DFT results

With r2SCAN, we obtain for Hg3O5As [P21/c] a magnetic moment of 0.00 μB per atom.
Calculations on Ir2BeSi [Fm-3m] with r2SCAN yield a magnetic moment of 0.00 μB per atom.
With r2SCAN, we obtain for Co2Fe [I4/mmm] a magnetic moment of 2.19 μB per atom.
Calculations on Na2HgSiO4 [Pc] with r2SCAN yield a magnetic moment of 0.00 μB per atom.
With r2SCAN, we obtain for Cs2NiC4N4 [C2/m] a magnetic moment of 0.00 μB per atom.
With r2SCAN+rVV10, we obtain for Ti4KO3N2 [R-3m] a magnetic moment of 0.00 μB per atom.
With r2SCAN+rVV10, we obtain for Mg2Sc3Sr [P-6m2] a magnetic moment of 0.00 μB per atom.
Calculations on InIrCa4 [F-43m] with PBEsol yield a magnetic moment of 0.00 μB per atom.
Calculations on CuSi [Cmcm] with r2SCAN yield a magnetic moment of 0.00 μB per atom.
With HSE06, we obtain for Ta2Sn3O8 [C2/c] a magnetic moment of 0.00 μB per atom.
Calculations on Be2SiCN4 [I-4] with HSE06 yield a magnetic moment of 0.00 μB per atom.
With r2SCAN, we obtain for Ca6In2NF [Fm-3m] (remark: the magnetic order is undecided) a magnetic moment of 0.06 μB per atom.
Calculations on SnGe2Si2 [C2] with r2SCAN+rVV10 yield a magnetic moment of 0.00 μB per atom.
With PBEsol, we obtain for CoRh4Pd2 [R-3m] (remark: the magnetic order is undecided) a magnetic moment of 0.21 μB per atom.
Calculations on Ni2InSi2 [I4/mmm] with r2SCAN yield a magnetic moment of 0.00 μB per atom.
With r2SCAN+rVV10, we obtain for BiNa2S2 [P-1] a magnetic moment of 0.00 μB per atom.
With PBE0, we obtain for Tl11CuPa4F32 [C2] a magnetic moment of 0.00 μB per atom.
Calculations on Ni4RuAlTe2 [I4/mmm] with r2SCAN (remark: the magnetic order is undecided) yield a magnetic moment of 0.00 μB per atom.
With PBEsol, we obtain for W4V5S [Amm2] a magnetic moment of 0.00 μB per atom.
With r2SCAN, we obtain for Hg2Ta3Ti4B12 [R-3m] a magnetic moment of 0.00 μB per atom.
Calculations on Ni4SmSi [Cmmm] with r2SCAN (remark: 4f moments left out) yield a magnetic moment of 0.00 μB per atom.
Calculations on KTi6Nb3Pb3Sn2 [I4mm] with r2SCAN+rVV10 (remark: the magnetic order is undecided) yield a magnetic moment of 0.09 μB per atom.
Calculations on ZnAgSc2 [P4/mmm] with r2SCAN yield a magnetic moment of 0.00 μB per atom.
Calculations on AlGaP2 [Pmc21] with HSE06 yield a magnetic moment of 0.00 μB per atom.